Simulation summary

perovskite SrTiO3 with 1 Ba for Sr in 4 formula units, (110) film at 0% biaxial strain, space group Pm, pseudocubic axes a ≤ b
functional: LDA
remark: not checked against measurements; for one orientation of the dopants; its symmetry isn't settled; omits the quantum motion that keeps real SrTiO3 non-polar; includes local shifts around the defects
mean polar displacement of Ti along a: 0.038 Å
mean polar displacement of Ti along b: 0.038 Å
mean polar displacement of Ti along c: 0.032 Å

4-formula-unit SrTiO3 perovskite supercell with 1 Zr substituted for Ti, P1 film in (001) orientation, strained +3% along both in-plane directions, a ≤ b in the pseudocubic basis
functional: LDA
remark: not checked against measurements; for one orientation of the dopants; omits the quantum motion that keeps real SrTiO3 non-polar; includes local shifts around the defects
mean polar displacement of Ti along a: 0.135 Å
mean polar displacement of Ti along b: 0.137 Å
mean polar displacement of Ti along c: 0.014 Å

SrTiO3 perovskite with 1 Mg on Ti sites and 1 oxygen vacancy per 4 f.u., unstressed, most stable arrangement identified, Pm space group, pseudo-cubic notation with a ≤ b ≤ c
functional: PBEsol
remark: not checked against measurements; omits the quantum motion that keeps real SrTiO3 non-polar; includes local shifts around the defects
mean polar displacement of Ti along a: 0.015 Å
mean polar displacement of Ti along b: 0.000 Å
mean polar displacement of Ti along c: 0.084 Å

La-doped rutile TiO2 with 2 La replacing Ti and 1 O vacancy per 8 formula units, most stable arrangement found, (110)-oriented film, +2% in-plane biaxial strain, P1 symmetry, axes of the ideal rutile cell, a ≤ b
functional: r2SCAN+rVV10
remark: not checked against measurements; the rutile cell is partly reconstructed; for one orientation of the dopants; undoped rutile TiO2 comes out much too soft; includes local shifts around the defects
mean polar displacement of Ti along a: 0.027 Å
mean polar displacement of Ti along b: 0.022 Å
mean polar displacement of Ti along c: 0.074 Å
ionic polarization from formal charges: 11.4 μC/cm²

4-formula-unit SrTiO3 perovskite supercell with 1 Hf substituted for Ti, P1 film in (001) orientation, strained +2% along both in-plane directions, a ≤ b in the pseudocubic basis
functional: PBEsol
remark: not checked against measurements; for one orientation of the dopants; omits the quantum motion that keeps real SrTiO3 non-polar; includes local shifts around the defects
mean polar displacement of Ti along a: 0.116 Å
mean polar displacement of Ti along b: 0.117 Å
mean polar displacement of Ti along c: 0.047 Å

lutetium-doped TiO2 anatase (2 Lu in place of titanium and 1 vacant oxygen site in 16 formula units), lowest-energy config. found, stress σ = 0, s.g. P1, ideal anatase axes a ≤ b
functional: PBEsol
remark: not checked against measurements; functionals disagree on whether it's polar; includes local shifts around the defects
mean polar displacement of Ti along a: 0.006 Å
mean polar displacement of Ti along b: 0.013 Å
mean polar displacement of Ti along c: 0.006 Å

TiO2:Gd,F (rutile, 1 Gd_Ti + 1 F_O in 8 f.u.), stress-free P1 cell, most stable atomic arrangement found, axes from the ideal rutile unit cell (a ≤ b)
functional: LDA
remark: not checked against measurements; undoped rutile TiO2 comes out much too soft; includes local shifts around the defects
mean polar displacement of Ti along a: 0.002 Å
mean polar displacement of Ti along b: 0.000 Å
mean polar displacement of Ti along c: 0.008 Å

rutile-type TiO2 incorporating 3 Ga on the Ti sublattice and 1 Ga in the interstices per 16 formula units, stress-free P1 cell, most stable atomic arrangement found, axes from the ideal rutile unit cell (a ≤ b)
functional: r2SCAN+rVV10
remark: not checked against measurements; the rutile cell can't hold a distortion that may lower it; undoped rutile TiO2 comes out much too soft; includes local shifts around the defects
mean polar displacement of Ti along a: 0.013 Å
mean polar displacement of Ti along b: 0.006 Å
mean polar displacement of Ti along c: 0.016 Å
ionic polarization from formal charges: 3.1 μC/cm²

perovskite BaTiO3 with 2 Sn for Ti in 8 formula units, one quasi-random cell, stress-free, space group Cm, pseudocubic axes a ≤ b ≤ c
functional: r2SCAN+rVV10
remark: not checked against measurements; includes local shifts around the defects
mean polar displacement of Ti along a: 0.070 Å
mean polar displacement of Ti along b: 0.070 Å
mean polar displacement of Ti along c: 0.150 Å

periodic anatase TiO2/HfO2 (001) heterostructure, 1 and 1 cation planes in turn, stress-free, space group C2, the ideal anatase cell's axes a ≤ b
functional: PBEsol
remark: not checked against measurements
mean polar displacement of Ti along a: 0.107 Å
mean polar displacement of Ti along b: 0.107 Å
mean polar displacement of Ti along c: 0.000 Å

(Sc, Nb) co-doped SrTiO3 perovskite (1 Sc and 1 Nb on Ti sites per 4 f.u.), most stable configuration found, fully relaxed, P1 symmetry, pseudocubic a ≤ b ≤ c
functional: PBEsol
remark: not checked against measurements; functionals disagree on how polar it is; omits the quantum motion that keeps real SrTiO3 non-polar; includes local shifts around the defects
mean polar displacement of Ti along a: 0.072 Å
mean polar displacement of Ti along b: 0.072 Å
mean polar displacement of Ti along c: 0.012 Å

aluminum-doped TiO2 anatase (2 Al in place of titanium and 1 vacant oxygen site in 16 formula units), one quasirandom arrangement, vanishing stress tensor, sp. gr. P1, ideal anatase crystal axes labeled so that a ≤ b
functional: LDA
remark: not checked against measurements; includes local shifts around the defects
mean polar displacement of Ti along a: 0.009 Å
mean polar displacement of Ti along b: 0.024 Å
mean polar displacement of Ti along c: 0.023 Å
ionic polarization from formal charges: 4.6 μC/cm²